Computed values

Crystal; Space group; System; Method; Remark; net magnetic moment μ [μ_B/atom]
monoclinic Mn2TiS4; C2/m, monoclinic; (0 1 0) face, 8.2-Å-thick slab; DFT-LDA; -; 1.05
cubic Mn2RuSn; F-43m, cubic; (1 1 0) face, 4.3-Å-thick slab; DFT-LDA; -; 1.81
rhombohedral Li2MgCoN2; R3m, rhombohedral; -; GGA-PBEsol; "not the ground state; doubtful: it relaxed to a cell whose proportions differ from the given one's by over 8%"; 0.36
trigonal RbLiRhF6; P312, trigonal; (11-20) face, 7.9-Å-thick slab; HSE; -; 0.11